{"compound": "adsorbed B atom on NiAl(110) with mixed Al–Ni termination", "method": "RPBE//rev-vdW-DF2", "remark": "the same calculation in rev-vdW-DF2 missed its lab check", "formation energy referenced to gas-phase BH3 and H2 [eV]": -0.07}
{"compound": "fluorine interstitial defect in amorphous In-Ga-Zn oxide of metal composition In:Ga:Zn = 1:4:1", "system": "site where it relaxes to a fluoride ion in the -1 charge state, F coordinated to Ga (1.96 Å) and Zn (2.11 Å), Fermi level at the CBM, relative to ½F2", "method": "HSE06", "remark": "a learned potential made the glass; not checked against measurements; one site in one model", "energy required to form the defect in charge state -1 [eV]": -3.04}
{"compound": "cyclo[CCCH(O)CHCHCH]* on Ru(10-11)", "method": "r2SCAN+rVV10//rev-vdW-DF2", "remark": "the same calculation in rev-vdW-DF2 missed its lab check", "formation energy E_f with respect to gaseous H2O, CH4 and H2 [eV]": 6.21}
{"compound": "atomic C adsorbed on Al-terminated θ-CuAl2(001)", "method": "optB88-vdW//rev-vdW-DF2", "remark": "the same calculation in rev-vdW-DF2 missed its lab check", "formation energy referenced to gas-phase CH4 and H2 [eV]": 1.83}
{"compound": "oxygen interstitial (O_i) in amorphous In-Zn oxide with In:Zn = 5:1", "system": "at a site where it rests at charge 0 as a peroxide ion, with O bonded to In at 2.26 Å, In at 2.33 Å, and O bonded to Zn at 2.06 Å, In at 2.29 Å, In at 2.36 Å, Fermi level at the conduction band minimum, against ½O2", "method": "HSE06 (relaxed in HSE06)", "remark": "a learned potential made the glass; not checked against measurements, and a related check on crystals missed; one site in one model", "energy required to form the defect in charge state 0 [eV]": 0.37, "energy required to form the defect in charge state -1 [eV]": 0.25, "energy required to form the defect in charge state -2 [eV]": -0.53}
{"compound": "CH3CCHC* on Co(0001)", "method": "RPBE//rev-vdW-DF2", "remark": "the same calculation in rev-vdW-DF2 missed its lab check", "formation energy referenced to gas-phase CH4 and H2 [eV]": 5.62}
{"compound": "Me-amd adsorbed on Ni-terminated δ-Ni2Si(100) (axes b < a < c)", "system": "Me-amd: N,N'-dimethylacetamidinate", "method": "rev-vdW-DF2", "remark": "this method missed its lab check", "formation energy E_f with respect to gaseous CH4, NH3 and H2 [eV]": 2.91}
{"compound": "oxygen interstitial defect in amorphous In-Ga-Zn oxide of metal composition In:Ga:Zn = 3:1:1", "system": "peroxide when q = 0, with d(O–In) = 2.19, 2.25 Å for one O, d(O–Zn) = 2.05 Å and d(O–In) = 2.23 Å for the other, εF at the CBM, O-rich limit (½O2 reference)", "method": "HSE06", "remark": "a learned potential made the glass; not checked against measurements, and a related check on crystals missed; one site in one model", "energy required to form the defect in charge state 0 [eV]": 0.88}
{"compound": "CH3NC(ads) on the mixed Si–Ti termination of C54-TiSi2(131) (unit cell edges a < b < c)", "method": "rev-vdW-DF2", "remark": "this method missed its lab check", "formation energy E_f with respect to gaseous CH4, NH3 and H2 [eV]": 1.92}
{"compound": "a-InGaZnO4 with interstitial O", "system": "peroxide when q = 0, with d(O–Ga) = 1.95, 2.16 Å for one O, d(O–Zn) = 1.99 Å and d(O–Ga) = 2.03 Å for the other, εF at the CBM, O-rich limit (½O2 reference)", "method": "HISS", "remark": "a learned potential made the glass; not checked against measurements, and a related check on crystals missed; one site in one model; includes a lasting rearrangement of the glass", "energy required to form the defect in charge state -2 [eV]": -1.29}
{"compound": "Mo(CH2CHCCH2)* on Mo(110)", "method": "rev-vdW-DF2", "remark": "this method missed its lab check; a bond is so stretched that an adsorbate may be little more than its pieces; some starts fell apart, so it may be short-lived", "E_form (ref. Mo(s), CH4(g), H2(g)) [eV]": 3.48}
{"compound": "cyclo[CCCH2CH2CHCHCHCH2] adsorbed on Al/Ir-terminated IrAl(110)", "method": "rev-vdW-DF2", "remark": "this method missed its lab check", "formation energy referenced to gas-phase CH4 and H2 [eV]": 7.28}
{"compound": "NbC (niobium carbide)", "space_group": "#225", "system": "neutral Va_C, Δμi ≤ 0 and vacancy E_f ≥ 0 as the only bounds on the rich limits, no limits from other compounds", "method": "optB86b-vdW on r2SCAN geometries", "remark": "not checked against measurements", "Nb-rich formation energy [eV]": 0.00, "C-rich formation energy [eV]": 0.13}
{"compound": "CH3NCH adsorbate on the Al/Rh-terminated RhAl(110) facet", "method": "r2SCAN+rVV10//rev-vdW-DF2", "remark": "the same calculation in rev-vdW-DF2 missed its lab check", "formation energy E_f with respect to gaseous CH4, NH3 and H2 [eV]": 2.15}
{"compound": "Cl on O's site in amorphous In-Ga oxide (In:Ga = 1:1)", "system": "at an O site originally bonded to Ga at 1.85 Å, Ga at 1.88 Å, Ga at 2.04 Å, Fermi level at the conduction band minimum, against ½Cl2 and ½O2", "method": "HSE06 (relaxed in HSE06)", "remark": "a learned potential made the glass; not checked against measurements; one site in one model; the ion has left its site, so it's more like an interstitial near a neutral vacancy; includes a lasting rearrangement of the glass", "energy required to form the defect in charge state -1 [eV]": 3.92}
{"compound": "SiHCl2 adsorbed on Si-terminated PtSi(011) (axes b < a < c)", "method": "RPBE//rev-vdW-DF2", "remark": "the same calculation in rev-vdW-DF2 missed its lab check", "formation energy E_f with respect to gaseous HCl, SiH4 and H2 [eV]": -1.92}
{"compound": "N_O in amorphous In-Ga oxide (In:Ga = 1:5)", "system": "relative to half a molecule each of N2 and O2, electron chemical potential at the CBM, O site with original nearest neighbours Ga at 1.82, 1.85 Å and In at 2.13 Å", "method": "r2SCAN", "remark": "a learned potential made the glass; not checked against measurements, and a related check on crystals missed; one site in one model", "energy required to form the defect in charge state +1 [eV]": 6.06, "energy required to form the defect in charge state -1 [eV]": 3.87}
{"compound": "CHNH/TaSi2(10-12) (Si-terminated)", "method": "optB88-vdW//rev-vdW-DF2", "remark": "the same calculation in rev-vdW-DF2 missed its lab check", "formation energy E_f with respect to gaseous CH4, NH3 and H2 [eV]": 0.83}
{"compound": "WO(C2H5)Cl3* on W(110)", "method": "RPBE//rev-vdW-DF2", "remark": "the same calculation in rev-vdW-DF2 missed its lab check; some starts fell apart, so it may be short-lived", "formation energy w.r.t. W(s) + CH4(g) + HCl(g) + H2O(g) + H2(g) [eV]": -1.28}
{"compound": "Co(CH2CHCH2)* on Co/Si-terminated CoSi(100) precovered with 8.5 SiCl/nm²", "system": "1.17 nm² of surface per periodic cell", "method": "r2SCAN+rVV10//rev-vdW-DF2", "remark": "the same calculation in rev-vdW-DF2 missed its lab check on clean surfaces; the search may have missed a lower arrangement of the layer; the slab's lower magnetic state isn't used", "E_form (ref. Co(s), CH4(g), H2(g)) [eV]": 3.94, "ΔE_ads relative to the clean surface (positive = weaker adsorption) [eV]": 1.15}
{"compound": "Hf(N(CH3)2)N adsorbed on Hf/N-terminated HfN(100)", "method": "optB88-vdW//rev-vdW-DF2", "remark": "the same calculation in rev-vdW-DF2 missed its lab check; the program warned about an electronic state", "ΔE_form (ref. Hf(s), CH4(g), NH3(g), H2(g)) [eV]": 0.00}
{"compound": "OSiO* on Si-terminated t-WSi2(112)", "method": "RPBE//rev-vdW-DF2", "remark": "the same calculation in rev-vdW-DF2 missed its lab check; the surface itself rearranges", "formation energy E_f with respect to gaseous H2O, SiH4 and H2 [eV]": -1.96}
{"compound": "CH2C(O)CHCHCHCH* on Rh(111)", "method": "rev-vdW-DF2", "remark": "this method missed its lab check", "formation energy E_f with respect to gaseous CH4, H2O and H2 [eV]": 5.05}
{"compound": "NH2N adsorbed on Mo/N-terminated β-Mo2N(001)", "method": "rev-vdW-DF2", "remark": "this method missed its lab check", "formation energy referenced to gas-phase NH3 and H2 [eV]": 0.25}
{"compound": "F occupying the oxygen site in amorphous 1:3:2 In-Ga-Zn oxide", "system": "relative to half a molecule each of F2 and O2, electron chemical potential at the CBM, O site with original nearest neighbours Ga at 1.84, 1.85 Å and Zn at 1.99 Å", "method": "HSE06", "remark": "a learned potential made the glass; not checked against measurements; one site in one model", "energy required to form the defect in charge state +1 [eV]": 0.06}
{"compound": "one added water molecule (whole or as two hydroxyls) in amorphous In-Ga-Zn oxide (In:Ga:Zn = 5:1:3)", "system": "at a site beside a void where it rests at charge 0 as two hydroxyls, with O bonded to In at 2.15 Å, In at 2.31 Å, and O bonded to Zn at 2.25 Å, In at 2.35 Å, In at 2.42 Å, Fermi level at the conduction band minimum, against water vapour", "method": "HSE06", "remark": "a learned potential made the glass; not checked against measurements, and a related check on crystals missed; without dispersion; one site in one model; includes a lasting rearrangement of the glass", "energy required to form the defect in charge state 0 [eV]": -1.04}
{"compound": "CH3C(O)O* on Ir(111)", "method": "RPBE//rev-vdW-DF2", "remark": "the same calculation in rev-vdW-DF2 missed its lab check", "formation energy E_f with respect to gaseous CH4, H2O and H2 [eV]": 2.50}
{"compound": "Co(acac) adsorbed on Al/Co-terminated CoAl(110)", "system": "acac: acetylacetonate", "method": "RPBE//rev-vdW-DF2", "remark": "the same calculation in rev-vdW-DF2 missed its lab check; the program warned about an electronic state", "ΔE_form (ref. Co(s), CH4(g), H2O(g), H2(g)) [eV]": 6.57}
{"compound": "HfF/HfSi(210) adsorption system (Si-terminated surface, crystal axes chosen so that b < c < a)", "method": "r2SCAN+rVV10//rev-vdW-DF2", "remark": "the same calculation in rev-vdW-DF2 missed its lab check", "E_form (ref. Hf(s), HF(g), H2(g)) [eV]": -1.23}
{"compound": "an S vacancy near the interface of h-BN on monolayer MoS2", "system": "1.5 Å into the monolayer MoS2 from interface 2, at a site bonded to 3 Mo, Fermi level at the VBM of monolayer MoS2, against orthorhombic S8", "method": "r2SCAN+rVV10", "remark": "one site in one model; includes a wider rearrangement of the stack; not converged with the cell's size; not checked against measurements", "formation energy of the 0 charge state [eV]": 3.06}
{"compound": "CH adsorbed on Al/Sc-terminated Al3Sc(111) precovered with 13.8 Al per nm²", "system": "1.16 nm² cell", "method": "r2SCAN+rVV10//rev-vdW-DF2", "remark": "the same calculation in rev-vdW-DF2 missed its lab check on clean surfaces", "formation energy referenced to gas-phase CH4 and H2 [eV]": 0.62, "ΔE_ads relative to the clean surface (positive = weaker adsorption) [eV]": -0.70}
{"compound": "vacant N site near the interface of Si3N4 on both polar faces of Al0.25Ga0.75N", "system": "depth 1.8 Å in a-Si3N4 from interface 2 with the N face (000-1) of Al0.25Ga0.75N, site with 3 Si neighbours, EF = EV(Al0.25Ga0.75N), referenced to isolated N2 molecules", "method": "HISS", "remark": "one site in one model; the carrier is trapped on other atoms nearby; not checked against measurements", "formation energy of the 0 charge state [eV]": 3.79}